Calculations on the gas-phase oxygen atom transfer reaction IrCl(CO)3 + N2O → IrOCl(CO)3 + N2 with ωB97X-D3(BJ) yield an atomic charge of Ir in the first reactant from Hirshfeld population analysis of 0.00 e, a N–O interatomic distance for the bond undergoing reaction in the second reactant of 1.18 Å, a Mayer bond order of the reacting N-O bond in the second reactant of 1.74 and a reaction-site N charge in the second reactant from Hirshfeld population analysis of 0.22 e.